Calculated properties

[DFT (PBEsol)] Sc2GeS4 (Fd-3m): directionally averaged hole effective mass (harmonic mean) = 0.367 m₀, VRH shear modulus G = 12.09 GPa, VRH-averaged elastic modulus E = 34.05 GPa, elastic stiffness constant C11 = 79.01 GPa, elastic stiffness constant C12 = 52.71 GPa
[DFT (PBEsol)] V2CrBaAgNaO8 (P3m1): D(E) averaged from about 0.4 eV below to about 0.4 eV above EF = 0.257 states/eV per atom, electron spin polarization in an energy window around EF = -64.91 %, largest on-site spin moment = 2.182 μB
[HSE06 hybrid DFT] Sn3NiAg2La3 (P-62m): D(E) averaged from about 0.2 eV below to about 0.2 eV above EF = 0.509 states/eV per atom, VRH shear modulus G = 33.63 GPa, VRH-averaged elastic modulus E = 86.70 GPa, elastic stiffness constant C11 = 106.1 GPa, elastic stiffness constant C12 = 43.44 GPa, elastic stiffness constant C13 = 53.97 GPa
[HSE06+BSE] orthorhombic magnesium silicon nitride (Pna21), P = 6 GPa: reflectivity at 589 nm = 12.98 %, refractive index at 589 nm = 2.126
[r2SCAN meta-GGA] HfCrRuAl (F-43m), +1.6% biaxial strain in the (111) plane: largest on-site spin moment = 3.234 μB, energy relative to the unstrained structure = 8.919 meV per atom, average of the two in-plane principal stresses (tension taken as positive) = 5.619 GPa
[OFR2] Ir7Sn (Fm-3m): ΔHf = 0.0 eV per atom
[rev-vdW-DF2] NbTaS4 (Pm): volume per atom = 19 Å^3/atom
[MS0] chalcopyrite BeCN2 (I-42d): volume per atom = 6 Å^3/atom
[r2SCAN+D3(BJ)] In2ScSe4 (R-3m): ΔHf = -1.0 eV per atom
[DFT (PBEsol)] Zn2RuZr3 (I4/mmm), I4/mmm chemical order, 67% hetero-pairs: compression modulus = 139 GPa
[HSE06 hybrid DFT] Al6N3PAs2 (P3m1): calculated band gap Eg = 0.0 eV
[HSE06+BSE] TlK2PO4 (Imm2), +1.5% biaxial strain parallel to (001), zero out-of-plane strain: binding energy Eb of the lowest-energy direct exciton = 1.019 eV, photon energy of the first optically allowed exciton resonance = 4.019 eV, refractive index at λ = 589 nm from the Bethe–Salpeter equation = 1.924